Simulation summary

Compound & Symmetry & Case & Functional & Substitution energy E$_{sub}$ [eV] \\
\hline
ZrTi$_{3}$N$_{4}$ & #221 & Zr-site Hf, 1 in every 4 substituted & PET-OMAD-S (machine-learned potential) & -0.25 \\
Cu$_{4}$SbAs & #99 & As-site P, 1 in every 4 substituted & PBEsol & 0.08 \\